Calculated properties

In2ZnPdPt2Hf3 (space group Amm2, No. 38) by SevenNet-l3i5 (machine-learned potential) => B0 135 GPa